Computed values

| Crystal | Space group | System | Method | Theoretical direct band gap [eV] | expt. |
|---|---|---|---|---|---|
| YAG (Y3Al5O12) | Ia-3d | on the r2SCAN structure | HSE06 | 6.26 | band gap 6.5 eV |